Simulation summary

Sr6MgZrB6O18 [R-3] was studied in DFT (r2SCAN), where its shear modulus G equals 45 GPa and its Young's modulus of elasticity equals 114 GPa. Within DFT (r2SCAN), MoLaO4 [I4_1/a] is found to have a shear modulus G of 28 GPa and a Young's modulus of elasticity of 78 GPa.